Calculated properties

V_O + S near the interface of a-HfO2 on a-InGaZn4O7, 0.2 Å into the a-HfO2 from interface 1 | DFT-HSE06 (remark: one site in one model; one charge is only metastable; includes a wider rearrangement of the stack; this method missed its lab check) | transition level above valence band of amorphous InGaZn4O7 (+4/+3): 3.20 eV | transition level above valence band of amorphous InGaZn4O7 (+2/+1): 2.99 eV
an O vacancy near the interface of amorphous Al2O3 on amorphous InGaZn4O7, 0.2 Å into the amorphous Al2O3 from interface 1 | HISS (remark: one site in one model; a nearby site is lower; a lower state of another sort isn't counted; a lower structure may be missing; the same calculation in HSE06 missed its lab check) | transition level above valence band of amorphous InGaZn4O7 (+2/0): 3.15 eV